Computed values

crystal  symmetry  case  functional  computed minimum vertical band gap [eV]  measured
trigonal Ca2NCl  #164  -  HSE06@PBE  3.556  -
monoclinic Nb2O5  #10  -  PBE  2.541  Nb2O5 (orthorhombic, Pbam): band gap 3.5 eV
orthorhombic Si2GeO6  #21  biaxial ε∥ = -2%, (001) plane  LDA  4.593  -
BiSb3Se6  -  isolated sheet, biaxial in-plane strain ε = +0.75%  PBEsol  0.856  -
HfZrSi2O8  Amm2  -  HSE06@PBE  4.783  -
tetragonal Zn2CdS3  #119  -  PBE+D3  1.535  -
Ga2TeSe  -  isolated sheet  LDA  1.175  -
orthorhombic AlGaIn2As2P2  #25  [100]–[010] shear strain: +3%  HSE06@PBE  1.583  -